{"compound": "TaNbSe", "space_group": "P4/nmm", "method": "r2SCAN+SOC", "remark": "doubtful: it includes the strain energy of another functional's geometry", "alloy formation enthalpy from the P4/nmm parent compounds Ta2Se and Nb2Se [meV atom⁻¹]": -37.63}